Simulation summary

Q: What does r²SCAN+rVV10 give for the reaction O-H* + O-BH2* → (O)2BH* + H2 (later ligand exchange; following O-H* + BH3 → O-BH2* + H2; the grafted B is bonded to one O and one OH of the surface) on OH-covered a-SiO₂ with 4.1 OH sites per nm² (lateral cell size 1.45 nm²) (remark: one patch of a glass that a learned potential made)?
A: The E_HOMO − E_vac of the slab after the reaction step with any gaseous product removed is -8.12 eV, the E_LUMO − E_vac of the slab after reaction, with any gaseous byproduct removed is -1.75 eV and the shift in the cell's dipole toward the vacuum after the step and purge of any gaseous product, referenced to the pre-step surface is 0.14 e Å.